Simulation summary

According to transition-state theory on r2SCAN+rVV10, tetrakis(dimethylamido)zirconium adsorbed on amorphous Al2O3 with 7.2 OH per nm² (1.11 nm² cell) (remark: not checked against measurements; crowded by its periodic images; includes a surface proton's move; one patch of a glass that a learned potential made; the slab has a lower form) has a Arrhenius activation energy of molecular desorption (250 °C) of 2.04 eV, a log10 of the prefactor of molecular desorption in s⁻¹ (250 °C) of 23.9, a log10 of the rate constant of molecular desorption in s⁻¹ (150 °C) of -0.5, a log10 of the rate constant of molecular desorption in s⁻¹ (250 °C) of 4.2, a log10 of the rate constant of molecular desorption in s⁻¹ (350 °C) of 7.3 and a log10 of the rate constant of molecular desorption in s⁻¹ (450 °C) of 9.6. According to transition-state theory on optB88-vdW//r2SCAN+rVV10, MoO2Cl2 adsorbed on a full inhibitor layer of butanoic acid (bound by nPrCOOH + OH* → C4H7O2* + H2O; 3.4 per nm²), less one molecule per cell, on amorphous SiO2 with 4.1 OH per nm² (1.45 nm² cell) (remark: not checked against measurements; one patch of a glass that a learned potential made; the slab has a lower form; with estimated vibrations) has a Arrhenius activation energy of molecular desorption (400 °C) of 0.83 eV, a log10 of the rate constant of molecular desorption in s⁻¹ (250 °C) of 10.0, a log10 of the rate constant of molecular desorption in s⁻¹ (400 °C) of 11.8 and a log10 of the rate constant of molecular desorption in s⁻¹ (550 °C) of 12.9. According to transition-state theory on r2SCAN+rVV10, MoCl5 adsorbed on a full inhibitor layer of aniline (bound by aniline → C6H6N* + ½ H2; 2.0 per nm²) on clean W(110) (cell footprint 1.48 nm²) (remark: not checked against measurements; with estimated vibrations) has a Arrhenius activation energy of molecular desorption (400 °C) of 4.04 eV, a log10 of the prefactor of molecular desorption in s⁻¹ (400 °C) of 18.7, a log10 of the rate constant of molecular desorption in s⁻¹ (250 °C) of -20.3, a log10 of the rate constant of molecular desorption in s⁻¹ (400 °C) of -11.6 and a log10 of the rate constant of molecular desorption in s⁻¹ (550 °C) of -6.1. At the transition-state theory on r2SCAN+rVV10 level, RuO4 adsorbed on a full inhibitor layer of 1,3-dimethylimidazol-2-ylidene (bound by IMe → C5H7N2* + ½ H2; 3.8 per nm²) on bare Ru(0001) (1.57 nm² cell) (remark: not checked against measurements; the adsorbed precursor is ionized, so this holds only at about one per cell; with estimated vibrations) shows a Arrhenius activation energy of molecular desorption (250 °C) of 2.08 eV, a log10 of the prefactor of molecular desorption in s⁻¹ (250 °C) of 15.4, a log10 of the rate constant of molecular desorption in s⁻¹ (150 °C) of -9.4, a log10 of the rate constant of molecular desorption in s⁻¹ (250 °C) of -4.6 and a log10 of the rate constant of molecular desorption in s⁻¹ (350 °C) of -1.4. At the transition-state theory on optB88-vdW//r2SCAN+rVV10 level, RuO4 adsorbed on a full inhibitor layer of HCOOH (bound by HCOOH + NH2* → CHO2* + NH3; 4.3 per nm²) on a-Si3N4 surface bearing 4.3 NH2 groups and 4.3 NH groups per nm² (cell footprint 1.16 nm²) (remark: not checked against measurements; one patch of a glass that a learned potential made; the slab has a lower form; with estimated vibrations) shows a Arrhenius activation energy of molecular desorption (250 °C) of 0.48 eV, a log10 of the rate constant of molecular desorption in s⁻¹ (150 °C) of 9.6, a log10 of the rate constant of molecular desorption in s⁻¹ (250 °C) of 10.8 and a log10 of the rate constant of molecular desorption in s⁻¹ (350 °C) of 11.5. At the transition-state theory on r2SCAN+rVV10 level, MoO2Cl2 adsorbed on a full inhibitor layer of trimethylamine (bound by NMe3 → C3H8N* + ½ H2; 3.3 per nm²), less one molecule per cell, on clean Mo(110) (cell footprint 1.54 nm²) (remark: not checked against measurements; a better pose may have been missed; its electronic state is in doubt; with estimated vibrations) shows a Arrhenius activation energy of molecular desorption (400 °C) of 4.45 eV, a log10 of the prefactor of molecular desorption in s⁻¹ (400 °C) of 18.2, a log10 of the rate constant of molecular desorption in s⁻¹ (250 °C) of -24.7, a log10 of the rate constant of molecular desorption in s⁻¹ (400 °C) of -15.1 and a log10 of the rate constant of molecular desorption in s⁻¹ (550 °C) of -9.1. According to transition-state theory on HSE06-D3(BJ)//r2SCAN+rVV10, aniline adsorbed on amorphous HfO2 with 6.7 OH per nm² (1.19 nm² cell) (remark: not checked against measurements; one patch of a glass that a learned potential made) has a Arrhenius activation energy of molecular desorption (250 °C) of 1.41 eV, a log10 of the rate constant of molecular desorption in s⁻¹ (150 °C) of 1.4, a log10 of the rate constant of molecular desorption in s⁻¹ (250 °C) of 4.7, a log10 of the rate constant of molecular desorption in s⁻¹ (350 °C) of 6.9 and a log10 of the rate constant of molecular desorption in s⁻¹ (450 °C) of 8.4.